Within PBEsol+DMFT, Zr2Co (I4/mcm) is found to have a maximum dynamically screened moment of a d shell in the paramagnetic state of 0.170 Bohr magnetons, a largest instantaneous d-shell magnetic moment of 1.443 Bohr magnetons and a ratio of the quasiparticle effective mass to the band mass of 1.131.
Within vdW-DF2, monoclinic VTaC (P2_1/m, #11) is found to have a volume of 13.2 Å^3/atom.
Within hybrid DFT (HSE06), rhombohedral SrLa2SnO6 (R3, #146) is found to have a theoretical minimum direct band gap of 5.444 eV.
Within r2SCAN+D3(BJ), thortveitite-type indium germanate is found to have a formation energy from the elements of -1.87 eV/atom.
Within DFT (PBEsol), hexagonal MnSn (P6/mmm, #191) is found to have an electronic density of states near the Fermi level (within about 0.2 eV) of 0.532 states/eV per atom, a spin polarization ratio near the Fermi energy of -41.09 % and a max. atomic spin moment m_s of 2.278 Bohr magnetons.
Within DFT (PBEsol), orthorhombic WTa3 (Cmmm, #65) is found to have a volume of 17.1 Å^3/atom.
orthorhombic Nb8AsP7 (Cmm2, #35) was studied in DFT-LDA, where its electronic density of states near the Fermi level (within about 0.4 eV) equals 0.283 states/eV per atom.
tetragonal Be5S4Te (I-4m2, #119) was studied in DFT (r2SCAN), where its harmonic average of the effective mass of holes over crystal directions equals 0.442 m_0.
Within DFT (r2SCAN), ScSbSe3 (P21/m) is found to have a formation energy from the elements of -1.10 eV/atom.
Hf5Cd (P4/mmm) (-1% uniaxial strain along [100]) was studied in DFT (PBEsol), where its electronic density of states near the Fermi level (within about 0.2 eV) equals 1.139 states/eV per atom, its energy relative to the unstrained structure equals 0.674 meV atom⁻¹ and its uniaxial normal stress (compression negative) equals -1.172 GPa.
RhAsTe (P213) was studied in DFT-LDA, where its minimum optical phonon frequency ω_min at the Γ point (imaginary modes negative) equals 101.5 cm⁻¹ and its double refraction (n_e − n_o) equals 0.000.
tetragonal CaNiC (P4_2/mmc, #131) was studied in DFT (r2SCAN), where its formation energy from the elements equals -0.07 eV/atom.
Within DFT-LDA, CrB-type scandium monosilicide (Cmcm, #63) (-3% uniaxial strain along [010]) is found to have an electronic density of states near the Fermi level (within about 0.2 eV) of 0.506 states/eV per atom, a mean Fermi velocity ⟨v_F⟩ of 4.349 10⁵ m/s, an energy relative to the unstrained structure of 13.30 meV atom⁻¹ and a uniaxial normal stress (compression negative) of -8.489 GPa.
Within DFT (PBEsol), tetragonal Ti2Pt2Ni2InAl (P-4m2, #115) (at 9 GPa) is found to have an electronic density of states near the Fermi level (within about 0.2 eV) of 0.791 states/eV per atom.
Within hybrid DFT (HSE06), cubic NbCoNiAl (F-43m, #216) (at 3 GPa) (remark: doubtful) is found to have a minimum optical phonon frequency ω_min at the Γ point (imaginary modes negative) of 200.5 cm⁻¹.
Sn2Ge2STe3 (R3m) was studied in TASK, where its harmonic average of the effective mass of holes over crystal directions equals 2.696 m_0.
Within GW (G₀W₀@HSE06), MgZn2P2 (P-3m1) is found to have a theoretical band-gap energy of 1.44 eV.
Within hybrid DFT (HSE06), La2PtSi3 (C2) is found to have an electronic density of states near the Fermi level (within about 0.4 eV) of 0.359 states/eV per atom.
Within optB86b-vdW, orthorhombic Ta2Al (Cmcm, #63) is found to have an electronic density of states near the Fermi level (within about 0.2 eV) of 0.697 states/eV per atom.
Within r2SCAN+D4, hexagonal zinc oxide (ZnO) (P6_3mc, #186) (-1% biaxial strain in the (11-20) plane) is found to have an energy relative to the unstrained structure of 1.333 meV atom⁻¹ and a ⟨σ_∥⟩ (tension positive) of -1.797 GPa.
tetragonal AgAcPb2Se4 (I4/mmm, #139) was studied in DFT (PBEsol), where its harmonic average of the effective mass of holes over crystal directions equals 0.102 m_0, its Voigt–Reuss–Hill shear modulus equals 22.34 GPa, its Young's modulus (Voigt–Reuss–Hill average) equals 59.16 GPa, its C11 equals 133.5 GPa and its C12 equals 18.01 GPa.
Al6GaN3As4 (R3m) was studied in SevenNet-l3i5 (machine-learned potential), where its bulk modulus K equals 82 GPa.
Within hybrid DFT (HSE06), SnCd4Se5 (I-4) (+3% biaxial strain in the (001) plane, other dimensions held) is found to have a theoretical band-gap energy of 1.82 eV.
Within PBEsol+D4, KHF (C2/m) is found to have a minimum optical phonon frequency ω_min at the Γ point (imaginary modes negative) of 68.48 cm⁻¹, a mean electronic dielectric constant ε_∞ of 1.904 and a mean long-wavelength refractive index of 1.380.